rev-vdW-DF2 run on the reaction CHNH* → HCN* + H* on Al-terminated Al3Ta(110) finished: breaking N-H bond distance at the TS = 1.62 Å, magnitude of the TS imaginary frequency with the slab atoms held fixed = 704 cm^-1, zero-point energy correction to the forward activation energy = -0.21 eV
r2SCAN + a Boltzmann size-effect model run on face-centered cubic metallic lithium, single-crystalline, (111) top surface, I ∥ [10-1], specularity parameter p = 0 at all surfaces (remark: not checked against measurements) finished: line resistivity at 295 K (5 nm CD, aspect ratio 1) = 26.3 uOhm cm, line resistivity at 295 K (10 nm CD, aspect ratio 1) = 17.7 uOhm cm, line resistivity at 295 K (20 nm CD, aspect ratio 1) = 13.2 uOhm cm
r2SCAN-D4/SMD//B3LYP-D4 run on NH3-induced B–O bond rupture in aqueous solution for the borosilicate glass model B(OH)2-OSi(OH)3, 3 extra explicit H2O, [etchant] = 1 M, associative pathway (remark: this method missed its lab check) finished: Gibbs free energy of association of the separated reactants into the reactant complex at 25 °C = 10.2 kJ mol⁻¹, G_rel of the 1st TS (forming B–N bond, 25 °C, zero at separated reactants) = 37.2 kJ mol⁻¹, Gibbs free energy of the first intermediate (adduct) relative to the separated reactants at 25 °C = 1.6 kJ mol⁻¹, G_rel of the 2nd TS (3 H transfers, T = 25 °C, zero at isolated reactants) = 70.5 kJ mol⁻¹, free energy of intermediate 2 (an adduct) with respect to the isolated reactants at 25 °C = 74.4 kJ mol⁻¹, Gibbs free energy of TS3 (B-O bond cleavage) relative to the separated reactants at 25 °C = 88.4 kJ mol⁻¹
HSE06 on r2SCAN geometries run on amorphous In-Zn-O with In:Zn = 1:1, O atom (bonded to 2 In and 2 Zn; to 1 In and 2 Zn without the defect; 2.69 Å from the defect) at interstitial H (charge -1; as H on metal; nearest metals In at 1.8 Å, Zn at 2.3 Å, Zn at 2.7 Å, Zn at 2.9 Å and Zn at 3.0 Å) (remark: such values missed their lab check; a learned potential made the glass; usually not the lowest form at this charge; includes a lasting rearrangement of the glass; the sign means little, as η is near 1) finished: oxygen-17 quadrupolar coupling C_Q = -2.31 MHz
r2SCAN+rVV10 run on amorphous SiO2 with 4.1 OH/nm², band of the scissor of SiH2 bonded to I and O (one mode per cell) at the reacting site after the step O-H* + SiH2I2 → O-SiH2I* + HI, cell area 1.5 nm² (remark: such values missed their lab check in r2SCAN+rVV10; one small patch, and a learned potential made the glass; the product may have lower forms) finished: harmonic frequency = 962 cm^-1
RPBE ΔSCF on r2SCAN+rVV10 geometries run on gaseous nitrosyl fluoride (FNO), O atom (bonded to N), free gas-phase molecule finished: O 1s BE (vs. E_vac, one-point calibration to experiment) = 543.51 eV, ΔBE(O 1s) vs. gas-phase H2O (reference O bonded to 2 H) = 3.62 eV
r2SCAN+rVV10 run on TiCl4 on NH-terminated TiN(111), with 1 ML NH in the next-layer N sites, adsorbed as the whole molecule, 1.08 per square nanometre (remark: an idealized termination) finished: E_def,surf = 0.05 eV, adsorbate preparation energy = 0.21 eV, ΔE_int of the deformed adsorbate and slab = -1.40 eV, non-local van der Waals contribution to the adsorption energy = -0.34 eV, adsorption ΔZPE = -0.01 eV, highest normal-mode wavenumber of the adsorbate in the harmonic approximation = 478 cm^-1
ωB97M-V/SMD//B3LYP-D4 with no outer waters run on aqueous conversion of [Zn(C2H4NO2)2(H2O)2] (octahedral, singlet, ligand bound by 2 amine N and 2 carboxyl O) to [Zn(C2H4NO2)2] (tetrahedral, singlet, ligand bound by 2 amine N and 2 carboxyl O), balanced by liquid water; ligand, in any protonation state: glycinate (remark: not checked against measurements) finished: standard Gibbs energy change (ΔG°, 25 °C) = -3.3 kJ mol⁻¹